{"compound": "N2 Sc3", "space_group": "R-3m, no. 166", "system": "S on the N site (S_N), substitution level 1/14", "method": "vdW-DF-cx", "remark": "doubtful: it includes the strain energy of another functional's geometry", "substitutional energy [eV]": 1.30}